Computed values

crystal, symmetry, theory, remark, mixing energy relative to LiO and NaO in the P-6m2 structure [meV atom⁻¹]
Na5LiO6, R32, optB88-vdW, doubtful: the cell and its end members may not have kept one structure, 64.28